Q: What does rev-vdW-DF2 give for an adatom of Ni on free-standing monolayer antimonene (buckled honeycomb) (remark: depends on the cell's size; such values missed their lab check)?
A: The E(0/+) - E_VBM is -0.17 eV, the E_CBM - E(0/+) is 1.40 eV and the ε(+1/0) vs. vacuum is -5.13 eV.

Q: What does DFT-r2SCAN give for interstitial O in RuTi (space group Pm-3m) (under 1 bar of O2, if no compound forms) (remark: not checked against measurements; beyond the dilute limit, so only a formal value)?
A: The log10 of the oxygen solubility (atoms per host atom) at 100 °C is 16.5, the log10 of the oxygen solubility (atoms per host atom) at 400 °C is 7.2 and the log10 of the oxygen solubility (atoms per host atom) at 800 °C is 3.0.

Task: estimate the RPBE//rev-vdW-DF2 result for H loss from SiH3CH3* to form SiH2CH3* and H* on the Si-terminated (111) facet of C54-type TiSi2 already bearing 15.4 F adatoms per nm² (1.36 nm² surface supercell) (remark: the layer has a lower arrangement that the search missed; the surface itself rearranges; counts from the reactant's rearranged layer; the top may be too high, as its layer is in a higher form than the reactant's; may include a further rebuilding of the surface; it binds differently on the clean surface; the clean surface's value is doubtful).
Answer: ΔETS relative to the clean surface (gas-phase reference for both) 2.77 eV

Task: estimate the r2SCAN+rVV10 result for orthorhombic antipolar Hf0.5Zr0.5O2 (space group No. 61, Pbca) containing barium on 6.25% of its cation sites and charge-balancing oxygen vacancies on 3.12% of its O sites (coherent with the (111) plane of the polar phase at 0% biaxial strain, in its own most stable orientation, one SQS supercell (Hf15Zr15Ba2O62)) (remark: not checked against measurements).
Answer: total energy relative to the ferroelectric orthorhombic (Pca2_1) film -25.4 meV per formula unit

Q: What does rev-vdW-DF2 on r2SCAN+rVV10 geometries give for the reaction Hf-O + HBr → Hf-Br + H-O of one molecule with one Hf-O bond in glassy Hf2Si2O5N2 (at the bond giving the lowest saddle point located) (remark: barely checked against measurements; a learned potential made the glass; probably about 0.2 eV too low, to judge by coupled cluster on molecules; the search is unsure in glasses with a metal; the molecule may have easier ways to react; the attacked bond doesn't fully break)?
A: The transition-state energy above the molecule's lowest state beside the bond is 0.14 eV.

Q: What does r2SCAN ΔSCF on r2SCAN+rVV10 geometries give for a surface Ti atom (bonded to 5 O, and to N of the adsorbate; 0.3 Å below the adsorbate-free surface's top heavy atom) beside the adsorbed product of the step Ta(NMe2)5 → Ta(NMe2)4* + NMe2* on bare (101) surface of anatase TiO2 (surface coverage 0.86 nm⁻²) (remark: its lab check passed, but had no case like this; its calibration, in a metal, may not carry over; the product may have lower forms; less sure, as electrons probably drifted into a level that the hole pulls down; less sure for a transition metal in a compound)?
A: The Ti 2p3/2 BE (vs. E_vac of the adsorbate-free surface, one-point calibration to experiment) is 462.73 eV.

Q: What does HSE06 on r2SCAN geometries give for an O atom (bonded to 1 In, 1 Ga and 1 Zn; 3.72 Å from the defect) at an O vacancy holding one H (charge -1; as H on metal; the missing O was bonded to 2 In and 1 Ga; nearest metals Ga at 2.0 Å, In at 2.4 Å, In at 2.4 Å, Zn at 3.1 Å and Ga at 3.1 Å) in amorphous 2:1:3 indium-gallium-zinc oxide (remark: such values missed their lab check; a learned potential made the glass; it may ionize in a larger cell; metals trap two of the electrons, and in HSE06 such forms are almost never as stable as charge +1; includes a lasting rearrangement of the glass)?
A: The ¹⁷O quadrupole coupling C_Q (eQV_zz/h) is 4.85 MHz.

Task: estimate the r2SCAN-D4//ωB97X-D3(BJ) result for the gas-phase silylation Ni(tmeda)Cl2 + SiH4 → Ni(tmeda)(SiH3)Cl + HCl (tmeda: tetramethylethylenediamine) (remark: not checked against measurements; the saddle lies below the separated products).
Answer: singlet TS enthalpy relative to isolated reactants (T = 298 K) 96.6 kJ mol⁻¹

Q: What does LAK on r2SCAN geometries give for a Zn atom (bonded to 4 O; 2.92 Å from the defect) at an O vacancy holding one H (charge -1; as H on metal; the missing O was bonded to 2 Ga and 1 Zn; nearest metals Ga at 1.5 Å, Ga at 1.7 Å, Zn at 2.3 Å, Ga at 3.2 Å and Ga at 3.3 Å) in amorphous 1:3:2 indium-gallium-zinc oxide (remark: such values missed their lab check; a learned potential made the glass; metals trap two of the electrons, and in HSE06 such forms are almost never as stable as charge +1)?
A: The electric quadrupole interaction constant C_Q(⁶⁷Zn) is 23.0 MHz.

Q: What does HSE06 on r2SCAN geometries give for SiGe (F-43m) with Be on 6.25% of the Si sites (1.5×10²¹ cm⁻³) (ordered alloy, periodic array of neutral dopants, at the undoped r2SCAN lattice, no spin-orbit coupling) (remark: not checked against measurements)?
A: The ratio of free-hole concentration to dopant concentration is 2 and the theoretical undoped host band gap is 1.091 eV.

Q: What does ωB97X-D3(BJ) give for the gas-phase protolysis MoO2(acac)2 + HN(CH3)2 → MoO2(N(CH3)2)(acac) + Hacac (Hacac: acetylacetone (enol), acac: acetylacetonate)?
A: The entropy of reaction at 298 K and 1 bar is 23.1 J/(mol K) and the reaction zero-point energy change ΔE_ZPE is -1.3 kJ mol⁻¹.

Q: What does r2SCAN+rVV10 give for the etch step (*Si)2(*SiF)SiF + CF3(g) → (*Si)2SiF(CF3) + *SiF• (CF3• breaking the Si-Si dimer bond) on fluorine-passivated Si(100)-2×1 surface with one fluorine atom on each dimer atom (1.18 nm² supercell) (remark: its k-points omit Γ, so the gap may be too wide)?
A: The vacuum-aligned HOMO level of the starting slab is -6.77 eV and the lowest unoccupied level of the slab relative to the vacuum level before reaction is -5.34 eV.

Q: What does HSE06+rVV10 on r2SCAN+rVV10 geometries give for Zr adatom on a free-standing 1T-PtS2 monolayer with a nearest-neighbour S divacancy across the layer, one vacancy in the top and one in the bottom face (remark: the same calculation in r2SCAN+rVV10 missed its lab check; may not be converged; the empty opening is metastable)?
A: The saddle-point energy for permeation relative to the free atom is -7.60 eV and the saddle-point energy for permeation through the sheet, relative to an adatom on the pristine sheet is -1.75 eV.

Task: estimate the DFT-PBEsol result for an α-In2Se3-type monolayer of In2S2Se (S-In-S-In-Se from the bottom) (AbBaC stacking (polar) at the polar form's lattice, energy zero at the polar form with the 4-fold metal below) (remark: not checked against measurements).
Answer: E − E_polar 6.80 meV per 5-atom cell

Q: What does r2SCAN molecular dynamics give for the recoil ejection of AlF from the surface of fluorinated α-phase Al2O3(0001), 5.1 terminal and 5.1 bridging fluorine atoms per square nanometre (E_kick = 33.07 eV away from the surface along its normal, on AlF as a whole incl. bridging ligands, single run, 5 Al-O and 2 F-Al anchoring bonds, Al 3.24 Å below the topmost atom, 1.37 nm² cell, 0 K, fragment tracked as kicked atoms with attached ligands, dissociated ones removed)?
A: The force opposing the fragment's departure at 37.67 fs is 5.92 eV/Å, the force opposing the fragment's departure at 44.59 fs is 6.23 eV/Å, the force opposing the fragment's departure at 53.11 fs is 5.66 eV/Å, the force opposing the fragment's departure at 64.49 fs is 4.59 eV/Å, the force opposing the fragment's departure at 78.71 fs is 2.88 eV/Å and the force opposing the fragment's departure at 97.52 fs is 1.65 eV/Å.

Q: What does r2SCAN+rVV10 give for single Zr adatom on a free-standing pristine 1T-HfSe2 monolayer (remark: not checked against measurements; assumes that the spin changes freely)?
A: The energy barrier for passing through the monolayer from the landing site is 2.07 eV.